DFT results

Task: estimate the r²SCAN-D4//PBE0-D3(BJ) result for the gas-phase reaction Ta(NtBu)(NEt2)3 + H2O → Ta(NtBu)(NEt2)2(OH) + HNEt2 (remark: not checked against measurements; the reactants first form a complex; the barrier from the reactants' complex may be much higher).
Answer: activation enthalpy at 298 K (one step, from separated reactants) -17.4 kJ/mol

Q: What does transition-state theory on optB88-vdW//r²SCAN+rVV10 give for the reaction Ru(tmm)(CO)3 → Ru(tmm)(CO)2* + CO (Ru(tmm)(CO)3 = tricarbonyl(trimethylenemethane)ruthenium) at a full inhibitor layer of (3-aminopropyl)triethoxysilane (bound by APTES + H* → SiC7H18NO2* + C2H6O; 1.4 per nm²) on a-SiO2 with an OH site density of 4.1 sites/nm² (1.45 nm² cell, gas at 10 Pa) (remark: not checked against measurements; from a constrained structure, not a true saddle; one patch of a glass that a learned potential made; the slab has a lower form; with estimated vibrations)?
A: The log10 of the rate constant of the reaction from the adsorbed state in s⁻¹ (250 °C) is -8.4.

Q: What does HSE give for a regular Si-Si bond near the interface of SiO2 on Si(001) under 1.5% biaxial tension (1.5 Å into the Si from interface 1, at a site bonded to 1 O + 3 Si) (remark: one site in one model)?
A: The net spin moment (charge state 0) is 0.00 μB and the shortest distance across the vacancy, Si-Si (charge state 0) is 2.33 Å.

Task: estimate the r²SCAN result for an O atom (bonded to 1 In and 2 Ga; 2.77 Å from the defect) at interstitial H (charge -1; as a hydroxyl; nearest metals Ga at 2.3 Å, Ga at 2.4 Å, Ga at 2.5 Å, In at 2.5 Å and In at 2.8 Å) in amorphous indium gallium zinc oxide with an atomic ratio of In:Ga:Zn = 2:3:1 (remark: not checked against measurements; a learned potential made the glass; it may ionize in a larger cell; metals trap two of the electrons, and in HSE06 such forms are almost never as stable as charge +1; without the cell's charged background, about 0.2 eV higher per unit of positive charge; with the core hole its sign may differ).
Answer: initial-state O 1s binding-energy shift (relative to its element's mean in the defect-free film) -0.71 eV and initial-state O 1s binding-energy shift (relative to the same atom without the defect) 0.02 eV

Q: What does ωB97M-V//ωB97X-D3(BJ) give for gaseous Sc(OH) (name: hydroxoscandium) (remark: spin-contaminated; not a one-electron transition, so may not be a spectrum's first strong band)?
A: The change in the cation's energy on relaxing from the neutral's geometry is 0.00 eV.

Q: What does HISS give for interstitial H near the Si4O5N2/Si(001) interface (0.5 Å into the amorphous Si4O5N2 from interface 1, bonded to 1 Si at charge +1, bonded to 1 Si at charge -1, Fermi level at the VBM of Si, against H2 molecules) (remark: one site in one model; a lower state of another sort isn't counted; the H stays a proton, with its electrons on the stack's own atoms; not converged with the cell's size; not checked against measurements)?
A: The formation energy (charge 0) is 0.91 eV.

Task: estimate the rev-vdW-DF2//r²SCAN+rVV10 result for the reaction Al* + Hhfac(g) → Al(hfac)* + H* (on O) at a top Al atom (originally bonded to 3 O) on clean (0001)-oriented α-Al2O3 slab (1.37 nm² cell) (remark: not checked against measurements).
Answer: reaction energy of the ligand's uptake -2.71 eV

Q: What does binary-encounter-Bethe (BEB) theory on Hartree-Fock orbitals with an ωB97M-V threshold give for gaseous SiCl(NH2) (name: amidochlorosilicon) (remark: not checked against measurements)?
A: The electron-impact ionization rate coefficient (Maxwellian electrons, kT = 2 eV) is 3e-16 m³/s, the electron-impact ionization rate coefficient (Maxwellian electrons, kT = 3 eV) is 2.3e-15 m³/s, the electron-impact ionization rate coefficient (Maxwellian electrons, kT = 5 eV) is 1.4e-14 m³/s and the electron-impact ionization rate coefficient (Maxwellian electrons, kT = 10 eV) is 6.8e-14 m³/s.

Q: What does r²SCAN give for an In atom (neighbours O at 2.06, 2.09, 2.09, 2.15 and 2.20 Å; nearest metal Zn at 3.01 Å; 4.21 Å from the defect) at interstitial H (charge 0; as H on metal; nearest metals Zn at 1.7 Å, In at 2.2 Å, Zn at 2.3 Å, In at 2.6 Å and Zn at 2.9 Å) in amorphous oxide of In and Zn in the atomic ratio 1:1 (remark: a learned potential made the glass; the structure isn't a minimum in HSE06; this method's Ga and In couplings were 30 to 70% too small in two measured radicals; the isotropic part lacks core polarization; this form is never the stable one in HSE06)?
A: The isotropic ¹¹⁵In hyperfine coupling is -38.4 MHz, the principal ¹¹⁵In hyperfine value (smallest in size) is -33.8 MHz, the principal ¹¹⁵In hyperfine value (middle in size) is -39.7 MHz and the principal ¹¹⁵In hyperfine value (largest in size) is -41.7 MHz.

Q: What does r²SCAN give for interstitial H in amorphous In-Ga-Zn-O with an In:Ga:Zn atomic ratio of 2:1:3 (162-atom sample no. 5, Fermi level at the conduction band minimum, against ½H2) (remark: a learned potential made the glass; not checked against measurements; the trap may ionise in a larger cell)?
A: The formation energy at the most stable site (charge -1, as a hydroxyl beside two trapped electrons) is 0.45 eV.

Q: What does PBE0-D3(BJ)//ωB97X-D3(BJ) give for the gas-phase dissociative electron attachment e⁻ + C2F → C2 + F⁻ (parent molecule: fluoroethynyl radical) (remark: not checked against measurements)?
A: The thermochemical threshold energy at 0 K is 1.78 eV.

Task: estimate the PBEsol ΔSCF on r²SCAN+rVV10 geometries result for a surface Hf atom (bonded to 6 O, and to Cl of the adsorbate; 1.6 Å below the adsorbate-free surface's top heavy atom; one of 3 alike) beside intact adsorbed ZrCl4 on hydroxylated monoclinic HfO2(-111), with 2.3 terminal OH and 2.3 bridging OH per nm² (coverage 0.76 per nm²) (remark: its lab check passed, but had no case like this; its calibration, in a metal, may not carry over; at best metastable, as a reacted form is lower; a bond of the surface opens; less sure for a transition metal in a compound).
Answer: core-level Hf 4f7/2 binding energy (from the vacuum level of the adsorbate-free surface, calibrated to one measured line) 21.15 eV

Task: estimate the r²SCAN ΔSCF result for the F–N complex (F_O–N_O) in ordered Hf0.5Zr0.5O2 in Pc (polar orthorhombic phase, Hf and Zr in alternate (001) planes, charge -2, on the O site with 2 Zr at 2.04 to 2.16 Å and 1 Hf at 2.13 Å and the O site with 2 Hf at 2.12 to 2.24 Å and 2 Zr at 2.15 to 2.26 Å, atom: F with 2 Zr at 2.23 to 2.28 Å, 1 Hf at 2.24 Å, 6 O at 2.49 to 2.83 Å and 1 N at 2.83 Å, part of the defect) (remark: such values missed their lab check, which had only other elements).
Answer: initial-state part of the F 1s shift (relative to F on O's site at charge +1) -0.53 eV

Q: What does transition-state theory on r²SCAN+rVV10 give for the reaction HfCp2Me2 → Hf(C5H5)2Me* + Me* (HfCp2Me2 = bis(cyclopentadienyl)dimethylhafnium) at a full inhibitor layer of ethanol (bound by EtOH → C2H5O* + ½ H2; 6.7 per nm²) on clean W(110) (1.48 nm² cell, gas at 10 Pa) (remark: not checked against measurements; its electronic state is in doubt; the inhibitors move aside, over an unknown barrier; with estimated vibrations)?
A: The log10 of the prefactor of the reaction from the adsorbed state in s⁻¹ (250 °C) is 10.0 and the log10 of the rate constant of the reaction from the adsorbed state in s⁻¹ (250 °C) is -22.0.

Task: estimate the r²SCAN result for V_O near the a-HfO2/a-SiO2 interface (2.0 Å into the amorphous HfO2 from interface 1, total charge +1, reaction: H in the O vacancy → the vacancy + H on a nearby anion) (remark: one path at one site in one model; the products have a lower arrangement; only H's modes are counted; not checked against measurements).
Answer: zero-point correction to the forward barrier (with hydrogen) -0.064 eV, zero-point correction to the forward barrier (with deuterium) -0.045 eV, zero-point correction to the reverse barrier (with hydrogen) -0.182 eV, zero-point correction to the reverse barrier (with deuterium) -0.129 eV, zero-point correction to the reaction energy (with hydrogen) 0.118 eV and zero-point correction to the reaction energy (with deuterium) 0.083 eV

Task: estimate the HSE06 on r²SCAN geometries result for β-Ga2O3 (C2/m) with Nb on 4.17% of the Ga sites (1.6×10²¹ cm⁻³) (periodic array of neutral dopants, site beside 6 O, at the undoped r2SCAN lattice, site symmetry m, no spin-orbit coupling) (remark: not checked against measurements; dopant states pin the Fermi level, so the carrier count is an estimate).
Answer: mean energy of the minority-spin Nb d level in the conduction band (above the valence band edge) 7.59 eV, bottom of the minority-spin Nb d level in the conduction band (above the valence band edge) 7.33 eV, top of the minority-spin Nb d level in the conduction band (above the valence band edge) 8.24 eV, filling of the minority-spin Nb d level in the conduction band 0.0 % and share on Nb of the minority-spin Nb d level in the conduction band 52 %

Q: What does ωB97M-V//ωB97X-D3(BJ) give for the gas-phase dissociation SbH2(OiPr)⁻ → SbH2 + OiPr⁻ (remark: not checked against measurements)?
A: The dissociation energy at 0 K is 1.11 eV.

Task: estimate the r²SCAN ΔSCF on r²SCAN+rVV10 geometries result for a surface Ru atom (bonded to 9 Ru, and to 2 C and Ru of the adsorbate; 0.1 Å above the adsorbate-free surface's top heavy atom) beside intact adsorbed (benzene)(1,3-cyclohexadiene)ruthenium on clean Ru(0001) (coverage 0.99 per nm²) (remark: its lab check passed, but had no case like this; partly dissociated, with a bond stretched by over 18%; at best metastable, as a reacted form is lower).
Answer: core-level Ru 3d5/2 binding energy (from the Fermi level, calibrated to one measured line) 279.74 eV, core-level Ru 3d5/2 binding-energy shift (relative to the substrate's own line) -0.26 eV, initial-state part of the Ru 3d5/2 shift (relative to the substrate's own line) -0.23 eV and final-state (screening) part of the Ru 3d5/2 shift (relative to the substrate's own line) -0.03 eV

Task: estimate the r²SCAN+rVV10 result for the short-circuited Cr/BaTiO3/Cr heterostructure (tetragonal P4mm film, all layers (001)-oriented) (16 cation planes thick, ending in TiO2 below and BaO above, bcc Cr strained to fit the film, single domain, polarized away from the top interface, reached by spontaneous reversal from the opposite polarity, planes counted from the interface that the polarization points away from) (remark: not checked against measurements).
Answer: out-of-plane polar cation-anion offset in cation plane 1 0.61 Å, out-of-plane polar cation-anion offset in cation plane 2 0.27 Å, out-of-plane polar cation-anion offset in cation plane 3 0.22 Å, out-of-plane polar cation-anion offset in cation plane 4 0.20 Å, out-of-plane polar cation-anion offset in cation plane 5 0.16 Å and out-of-plane polar cation-anion offset in cation plane 6 0.17 Å

Task: estimate the PBEsol (partly with r²SCAN force constants) + T-matrix and Boltzmann transport result for Fe replacing B in c-boron nitride (neutral, 5 unpaired electrons, 1e20 defects/cm³) (remark: the same calculation in r2SCAN missed its lab check; leaves out scattering by the defect's spin or reorientation).
Answer: reduction of the lattice thermal conductivity at 300 K 59 % and added thermal resistivity at 300 K 1.6 m K/kW

Q: What does r²SCAN-D4//PBE0-D3(BJ) give for the gas-phase reaction La(vinyl)Cl2 → LaCl2 + vinyl (remark: not checked against measurements)?
A: The bond dissociation enthalpy at 298 K is 317.0 kJ/mol.

Q: What does RPBE + transition-state theory with r²SCAN vibrations give for intermetallic Cu3Al in Pmmn (stoichiometric crystal, with the a axis shorter than b) (remark: the same calculation in r2SCAN missed its lab check on diffusion in compounds; leaves out a mechanism that could be faster; a lower path may exist)?
A: The Arrhenius activation energy at 300 °C of the net-transport (not tracer) diffusivity of whole formula units (along a) is 1.87 eV, the log10 of the net-transport (not tracer) diffusivity of whole formula units in cm²/s at 100 °C (along a) is -26.2, the log10 of the net-transport (not tracer) diffusivity of whole formula units in cm²/s at 300 °C (along a) is -17.4 and the log10 of the net-transport (not tracer) diffusivity of whole formula units in cm²/s at 400 °C (along a) is -14.9.

Task: estimate the ωB97M-V//ωB97X-D3(BJ) result for gaseous In(EtCp)Me2 (name: (ethylcyclopentadienyl)dimethylindium) (remark: not checked against measurements).
Answer: vertical ionization energy 7.72 eV, adiabatic ionization energy (the cation is rearranged) 7.12 eV, adiabatic electron affinity (the anion is rearranged) 0.51 eV and anion vertical detachment energy (the anion is rearranged) 1.50 eV

Task: estimate the HSE result for Ta replacing Si in zincblende Si0.5Ge0.5 (an ordered alloy, net spin 1 μB at charge 0 and 2 μB at charge -1) (remark: such energies were too low in their lab check).
Answer: vertical emission energy if radiative (electron capture at charge 0) 0.42 eV, vertical photoionization energy (electron release from charge -1) 0.49 eV, vertical emission energy if radiative (hole capture at charge -1) 0.61 eV and vertical photoionization energy (hole release from charge 0) 0.67 eV